Computed values

[MACE-MPA-0 (machine-learned potential)] tetragonal Ge1 O6 Pb1 Ti2 (space group I4mm, No. 107) (remark: doubtful: the cell and its end members may not have kept one structure): excess enthalpy over a mechanical mixture of P4mm PbTiO₃ and P4mm GeTiO₃ = -32.05 meV per atom